Calculated properties

- transition state of the gas-phase reaction Si(CH3)3(NHSi(CH3)3) + Si(OH)(CH3)(OSiH3)2 → Si(CH3)(OSiH3)2(OSi(CH3)3) + Si(CH3)3(NH2), singlet path; second reactant: a molecular model of a silanol beside a methyl; surface modeled: a low-k organosilicate: ωB97X-D3(BJ) imaginary frequency magnitude 166 cm⁻¹, net Hirshfeld charge on the first reactant moiety 0.35 e